Simulation summary

According to PET-OMAD-S (machine-learned potential), Cu3AsS4 [#215] ((001) biaxial strain, ε = +1.6%) (remark: without LO-TO splitting) has a top optical phonon of 318 cm⁻¹.
At the MACE-MPA-0 (machine-learned potential) level, TaW2N3 [#186] shows an elastic constant C44 of 36.93 GPa, a Poisson's ratio (Hill average) of 0.403, a longitudinal speed of sound in a polycrystal of 4.226 km/s, a transverse speed of sound in a polycrystal of 1.703 km/s and an elastic Debye temperature of 250.9 K.
At the DFT-PBEsol level, Cs2KRbS2 [P-4m2] shows an elastic Debye temperature of 135.3 K.
According to DFT-PBEsol, Ti2CoPb [#216] has a density of 9.374 g/cm³, a mean distance to the nearest neighbour of 2.751 Å, a lattice constant a of 6.353 Å and a mean distance from the Pb site to its 8 nearest neighbours of 2.751 Å.
According to DFT-PBEsol, Cd2Pt3Si [R-3m] (remark: without LO-TO splitting) has a top optical phonon of 347 cm⁻¹.
According to HISS, Ge3C [#166] ((0001) biaxial strain, ε = +1.6%) has a density of states within about 0.2 eV of the Fermi level of 0.048 states/eV per atom, an energy relative to the unstrained cell of 6.651 meV/atom and a mean in-plane stress, positive in tension of 3.844 GPa.
According to hybrid DFT (HSE06), ordered Sn0.5Ge0.25Si0.25 [#5] (uniaxial strain ∥ [100]: +2.4%) (remark: doubtful) has a computed band gap of 0.44 eV.
Experimentally, ZnSnP2 (chalcopyrite, I-42d) has a band gap of 1.45 eV (300 K, direct, undoped). At the DFT-PBEsol level, ZnSnP2 (zinc tin diphosphide) [#115] ((001) biaxial strain, ε = +1%) shows a computed smallest direct gap of 0.495 eV.
According to MACE-MPA-0 (machine-learned potential), Sc2As [#129] (remark: without LO-TO splitting) has a top optical phonon of 280 cm⁻¹.
According to DFT-PBEsol, AlBN2 [#160] (10 GPa) has a computed band gap of 2.71 eV.
At the r2SCAN+D3(BJ) level, CaCd2ZnSe4 [#160] (remark: without LO-TO splitting) shows a top optical phonon of 263 cm⁻¹.
At the rigid-ion Morse (force field) level, Sr2GeO4 (strontium orthogermanate) [#139] ((001) biaxial strain, ε = +0.5%) shows an energy relative to the unstrained cell of 0.411 meV/atom and a mean in-plane stress, positive in tension of 0.974 GPa.
At the hybrid DFT (HSE06) level, YCuOSe [#129] (2.5 GPa) shows a volume of 16.0 Å³ per atom.
According to hybrid DFT (HSE06), TiW [Fd-3m] (on the lattice of VW) has a density of states within about 0.2 eV of the Fermi level of 1.012 states/eV per atom and a mean Fermi velocity of 5.705 10⁵ m/s.
According to HSE06+BSE, ScClI2 [#12] has a binding energy of the lowest direct exciton of 0.837 eV and an energy of the lowest bright exciton of 2.438 eV.
At the PET-MAD-S 1.6 (machine-learned potential) level, Zr6PtIn [Pm-3] shows an energy of formation of -0.40 eV per atom.
At the LDA (VWN)+SOC level, MoTa3 [Immm] (at 8 GPa) shows a density of states within about 0.2 eV of the Fermi level of 0.915 states/eV per atom and a mean Fermi velocity of 4.648 10⁵ m/s.
According to BEEF-vdW, Pt5Au [#123] ((001) biaxial strain, ε = +2.4%) has a density of states within about 0.2 eV of the Fermi level of 1.521 states/eV per atom and a mean in-plane stress, positive in tension of 2.251 GPa.
At the r2SCAN+D3(BJ) level, Mg2SiGePSb3 [#1] (remark: doubtful) shows a mean electronic relative permittivity of 11.33 and a long-wavelength refractive index (mean over directions) of 3.366.
At the DFT-PBEsol level, RbK4CuO2S [#123] (remark: without LO-TO splitting) shows a top optical phonon of 637 cm⁻¹.
According to DFT (r2SCAN), KLaF4 (potassium lanthanum tetrafluoride) [#123] has an energy of formation of -4.04 eV per atom.
According to DFT (r2SCAN), ordered CuGa0.5Al0.5 [#12] has a density of 6.952 g/cm³, a mean distance to the nearest neighbour of 2.571 Å, a lattice constant a of 8.334 Å, a lattice constant b of 2.767 Å, a lattice constant c of 4.725 Å and a β of the conventional cell of 101.0 °.
According to PET-OMat-S (machine-learned potential), TaCo2As2 [#164] has a bulk modulus of 161 GPa.
According to WC, Mg2WAu3 [P4/mmm] has a volume of 16.9 Å³ per atom.
According to hybrid DFT (HSE06), TaMo3 [#71] (shear strain of +4.5% between the [010] and [001] directions) has a lowest optical phonon at the zone centre (negative if imaginary) of 168.1 cm⁻¹.
At the DFT-PBEsol level, Cu2ZnSiS2Te2 [#42] shows a bulk modulus of 70 GPa.
According to DFT (r2SCAN), K3RbCl4F4 [Amm2] has a static permittivity of 7.3.
At the DFT-PBEsol level, ordered InP0.75As0.25 [#156] shows an elastic Debye temperature of 275.1 K.
According to hybrid DFT (HSE06), Li2TaBiO6 [#146] ((0001) biaxial strain, ε = +1%) has a computed band gap of 3.02 eV.
At the DFT (r2SCAN) level, ordered Sn0.25Si0.375Ge0.375 [#6] (+2% strain along the [001] axis, no transverse cell relaxation) shows an energy relative to the unstrained cell of 4.274 meV/atom and a uniaxial stress, positive in tension of 2.720 GPa.
According to HSE06+D3(BJ), Si2Sb2TeSe5 [P1] (at 3 GPa) has a volume of 23.9 Å³ per atom.
According to DFT (r2SCAN), YBiO4 [#13] has a lattice constant a of 5.253 Å, a lattice constant b of 5.511 Å, a lattice constant c of 5.468 Å, a density of 7.616 g/cm³, a mean distance to the nearest neighbour of 2.091 Å and a β of the conventional cell of 94.50 °.